Simulation summary

- a-Al2O3 on a-In3GaZn2O8, O vacancy (charge 0; 4.2 Å into the amorphous Al2O3 from the interface; nearest its centre are Al at 1.5 Å, Al at 1.7 Å and Al at 2.3 Å) in a stack: PBEsol on HSE06 geometries (remark: atoms' shifts narrowly missed their lab check; one small model of the interface) defect-induced chemical shift of the oxygen 1s binding energy (initial state, one atom, highest value among 3 environments at 2.6 Å from the defect centre) 0.23 eV, defect-induced O 1s BE shift in the initial-state approximation (one atom, 2.7 Å from the defect center) -0.04 eV, defect-induced O 1s BE shift in the initial-state approximation (one atom, 2.8 Å from the defect center) 1.32 eV, initial-state O 1s core-electron binding energy shift (ΔCEBE) induced by the defect on one atom lying 2.9 Å from its centre, the lower in value of 2 classes at that radius 0.01 eV, defect-induced O 1s XPS binding energy shift in the initial-state approximation for the one atom of the higher-valued of 2 types located 2.9 Å from the center of the defect 0.16 eV, defect-induced Al 2p BE shift in the initial-state approximation (one atom, 2.9 Å from the defect center) -0.04 eV
- m-HfO2(001) on a-SiO2, O vacancy with added 2 H (charge +4; 0.9 Å into the amorphous SiO2 from the interface; nearest its centre are H at 1.0 Å, O at 1.5 Å and O at 1.8 Å) in a stack: PBEsol on HSE06 geometries (remark: atoms' shifts narrowly missed their lab check; one small model of the interface; includes a wider rearrangement of the stack; atoms move off their sites; the passivant doesn't stay bonded at the defect; the defect has rebonded away from its first site) defect-induced O 1s BE shift in the initial-state approximation (one atom, 1.5 Å from the defect center) -0.70 eV, defect-induced O 1s BE shift in the initial-state approximation (one atom, 1.8 Å from the defect center) 1.54 eV, defect-induced Hf 4f BE shift in the initial-state approximation (one atom, 2.6 Å from the defect center) 0.90 eV, defect-induced O 1s BE shift in the initial-state approximation (one atom, 2.7 Å from the defect center) 1.16 eV, initial-state O 1s core-electron binding energy shift (ΔCEBE) induced by the defect on one atom lying 2.9 Å from its centre, the lower in value of 2 classes at that radius 0.49 eV, defect-induced O 1s XPS binding energy shift in the initial-state approximation for the one atom of the higher-valued of 2 types located 2.9 Å from the center of the defect 1.17 eV